[PBE+D3(BJ)] ZrTi2SnS8 (C2/m, no. 12), sulfur-site chlorine (site 4 of 4), doped with 6.25% chlorine: average DOS within approximately ±0.4 eV of the Fermi level = 0.192 states/eV per atom
[DFT (LDA)] Al4AsP3 (P-43m, no. 215) (remark: doubtful: it includes the strain energy of another functional's geometry): enthalpy of mixing ΔH_mix from the F-43m end members AlAs and AlP = 5.039 meV atom⁻¹
[rev-vdW-DF2] GeBi2Te4 (R-3m, no. 166), 2D form, number of layers: 2: calculated band gap = 0.65 eV [experiment: bulk GeBi2Te4 (R-3m): band gap = 0.18 eV]
[DFT-PBE] CoSn2, (101) thin film, approximately 8 Å thick, with Bi on the outermost Sn sites: workfunction = 4.03 eV
[DFT-PBEsol] Ga3AsSb2 (Cmc21): mean atomic volume = 26.5 Å³/atom
[DFT (LDA)] Zr6Co4GeSi5 (Cm, no. 8): average DOS within approximately ±0.4 eV of the Fermi level = 0.755 states/eV per atom
[DFT-PBE] Al4AsN3 (P-43m, no. 215), nitrogen-site phosphorus, substitution level 1/12: lattice constant a = 4.803 Å, mean dopant–neighbour distance over the 4 closest atoms = 2.377 Å
[DFT-PBE] Mn5Si3-type Nb5Si3, neutral niobium self-interstitial, 32-atom simulation cell: average DOS within approximately ±0.4 eV of the Fermi level = 0.599 states/eV per atom
[DFT (LDA)] C15 Laves phase BaPd2 (Fd-3m), neutral O interstitial, 24-atom cell: average DOS within approximately ±0.4 eV of the Fermi level = 0.358 states/eV per atom
[PET-OMat-S (machine-learned potential)] Sn2CGe (R3m, no. 160): lowest zone-center optical phonon frequency (negative if imaginary) = 66.43 1/cm
[DFT-PBE] CoZn (P63/mmc, no. 194): net magnetic moment μ = 0.67 μB per atom
[DFT (r2SCAN)] Al2NP (P3m1, no. 156), (11-20) surface, 5.2-Å-thick slab: valence band maximum below the vacuum level = 5.56 eV
[DFT-PBE] CsK3Br4 (Im-3m, no. 229), bromine-site selenium, doped with 12.5% selenium: calculated largest energy gap near the Fermi level = 2.821 eV, calculated HOMO-LUMO gap = 0.000 eV
[optB86b-vdW] Si6CGe5 (P3m1, no. 156), neutral germanium vacancy defect (site 4 of 5), 36-atom simulation cell: average DOS within approximately ±0.4 eV of the Fermi level = 0.228 states/eV per atom
[MEAM (force field)] L12 PdCu3 (Pm-3m), (111) surface, 8.6 Å film: surface energy per unit area = 1.29 J/m^2
[DFT (LDA)] LuGa3 (Pm-3m, no. 221), (111) surface, 4.8-Å-thick slab: workfunction = 3.75 eV
[DFT-PBE] Zr2TiSiO8 (I-4m2, no. 119), titanium-site bismuth, substitution level 1/4: M_tot per cell = 0.999 Bohr magnetons, max. atomic spin moment ms = 0.265 Bohr magnetons
[DFT (LDA)] Ta2VC3 (Immm): average DOS within approximately ±0.2 eV of the Fermi level = 0.416 states/eV per atom
[DFT (LDA)] Ta12GaGe3 (Fm-3, no. 202) (remark: doubtful: it includes the strain energy of another functional's geometry): enthalpy of formation = -0.12 eV per atom
[HSE06@PBE] MoSeTe (R3m), sheet, 2 layers: calculated smallest direct gap = 1.347 eV
[BLYP] CoWP (Pnma, no. 62), (010) surface, 3.7-Å-thick slab (remark: doubtful: it includes the strain energy of another functional's geometry): surface energy per unit area = 1.63 J/m^2
[DFT-PBE] TiNbCN (P4/mmm, no. 123), (110) surface, 8.8-Å-thick slab: workfunction = 3.35 eV
[MACE-MPA-0 (machine-learned potential)] WGeSi (Ibam, no. 72): bulk modulus K = 234 GPa
[DFT-PBE] Sn4Ge2HfSiO16 (Fmmm): electron effective mass = 0.22 m₀